DFT results

DFT-HSE06 gives a Ge atom (bonded to 1 Si at 2.41 Å and 2 Ge at 2.45 to 2.52 Å; 2.1 Å from the defect's centre; 6.2 Å into the Si0.5Ge0.5 from the interface) at a Si vacancy (charge -1; spin moment 1 μB; 4.9 Å into the Si0.5Ge0.5 from the interface) in a stack of pseudomorphic Si₀.₅Ge₀.₅/Si(001) (remark: one small model of the interface) an intrinsic-atomic-orbital (IAO) charge of Ge (ground state) of -0.15 e.